Computed values

Ba₂Pt₄In₃Ge [P4̄m2, No. 115]; r2SCAN; theoretical band gap: 0.0 eV
Sr₇Mn₄O₁₂ [P2₁/c, No. 14]; r2SCAN+U; net magnetic moment: 0.0 μB/atom
TaAuAl [I4mm, No. 107]; r2SCAN; interband ε2 (0.5 eV): 25; interband ε2 (0.75 eV): 34; interband ε2 (1 eV): 29; interband ε2 (1.25 eV): 28; interband ε2 (1.5 eV): 31; interband ε2 (2 eV): 25
Y₂Co(SO₄)₂(TeO₃)₂ [P1̄, No. 2]; r2SCAN+U; elastic constant (C24): 1.3 GPa; elastic constant (C25): -11.1 GPa; elastic constant (C26): -2.3 GPa; elastic constant (C34): 9.0 GPa; elastic constant (C35): -4.6 GPa; elastic constant (C36): 11.5 GPa
RbCaMnBr₅ [C2/c, No. 15]; HSE06; theoretical least direct gap: 5.22 eV
Sr3IrZn [Pmmn]; r2SCAN; reflectance (450 nm): 42 %; reflectance (550 nm): 45 %; reflectance (633 nm): 43 %; reflectance (650 nm): 43 %
BaCaAg₄In₂ [R3̄m, No. 166]; r2SCAN; permittivity at 633 nm (ε1): -9.5; permittivity at 633 nm (ε2): 8.0
Tm₃Ni₆Al₂ [Im3̄m, No. 229]; r2SCAN; reflectance (450 nm): 54 %; reflectance (550 nm): 66 %; reflectance (633 nm): 67 %; reflectance (650 nm): 65 %